1. InP, I_P, net charge +2 e: DFT (r2SCAN) displacement of I from the lattice site 0.00 Å
2. 4H-SiC (space group #186), I_C, 4H, C(h) site, q = +3: DFT (r2SCAN) displacement of I from the lattice site 0.03 Å